Formula	Case	Method	Remark	Result
amorphous InGaZnO$_4$ cooled from the melt at 270 K/ps	Zn atom (bonded to 5 O; 2.81 Å from the defect) at interstitial H (charge +1; as a hydroxyl; nearest metals Zn at 2.4 Å, Zn at 2.5 Å, Ga at 2.6 Å, In at 2.8 Å and Zn at 2.8 Å)	r²SCAN	such values missed their lab check; a learned potential made the glass; includes a lasting rearrangement of the glass	electric quadrupole interaction constant C_Q(⁶⁷Zn) 13.6 MHz; EFG asymmetry parameter η 0.65
dried a-SiO$_2$ with strained, exposed Si sites and 1.4 free OH/nm²	(cyclopentadienyl)tris(dimethylamido)hafnium adsorbed, A = 1.45 nm² per cell	transition-state theory on r²SCAN+rVV10	not checked against measurements; one patch of a glass that a learned potential made; the adsorbed molecule has a nearly broken bond; the slab has a lower form	Arrhenius E$_{des}$ for intact molecular desorption at 250 °C 3.36 eV; log10 of the frequency factor for molecular desorption in s⁻¹ at 250 °C 23.2; lg(k$_{des}$/s⁻¹), molecular desorption, T = 150 °C -16.8; lg(k$_{des}$/s⁻¹), molecular desorption, T = 250 °C -9.1; lg(k$_{des}$/s⁻¹), molecular desorption, T = 350 °C -3.9; lg(k$_{des}$/s⁻¹), molecular desorption, T = 450 °C -0.2